Simulation summary

Within Boltzmann equation in r2SCAN, orthorhombic CFLaN2 in Cmcm, No. 63 is found to have a proportion of κL due to wave-like phonon tunnelling at 300 K (Boltzmann equation, r2SCAN) of 10.53 %, a lattice thermal conductivity anisotropy ratio κ_max/κ_min at 300 K (BTE, r2SCAN) of 1.17, a smallest eigenvalue of the κL tensor at 300 K (r2SCAN-BTE) of 2.73 W m-1 K-1, a mean relative phonon linewidth at 300 K (BTE, r2SCAN) of 3.29 %, a r2SCAN BTE lattice thermal conductivity at 300 K, averaged over x, y and z of 2.98 W m-1 K-1 and a direction-averaged κL (r2SCAN, 300 K, 20 nm grains) of 1.8 W m-1 K-1.

Within DFT (r2SCAN), monoclinic Ba2CaO15Sr2Ti5 in Pm, No. 6 is found to have a calculated Kane energy EP of the lowest direct interband transition of 0.00 eV.

monoclinic Ge3Mg2O8 in C2/m, No. 12 was studied in DFT (r2SCAN), where its ε_inf equals 3.28, its frequency of the lowest-lying optic mode at the zone centre equals 176 cm^-1 and its highest zone-centre vibrational frequency including the LO shift equals 782 cm^-1.

Within hybrid DFT (HSE06), monoclinic MnO6Si2Zn in C2/c, No. 15 is found to have a calculated smallest direct band-gap energy Eg,dir of 3.94 eV.

orthorhombic CaO3 in Aea2, No. 41 was studied in hybrid DFT (HSE06), where its magnetic moment equals 0.00 Bohr magnetons per atom.

Within DFT (r2SCAN), monoclinic BaN3W in P2_1/c, No. 14 is found to have an electron density-of-states effective mass of 3.34 m₀, a hole density-of-states effective mass of 3.75 m₀, a minimum CB to CB+1 separation ΔE_min around the CBM of 0.00 eV, a m*e along the lightest axis of 0.46 m₀, a heaviest principal electron mass of 3.13 m₀ and an absolute CBM offset between spin channels of 0.00 eV.

Within optB86b-vdW, SnTe2 in R-3m is found to have a magnetic moment of 0.00 Bohr magnetons per atom.

trigonal Cs2F6Pt in P-3m1, No. 164 was studied in hybrid DFT (HSE06), where its calculated smallest direct band-gap energy Eg,dir equals 4.98 eV.